La2Pd5Ga4 (No. 69) / DFT (r2SCAN) / cell volume per atom: 19 Å³/atom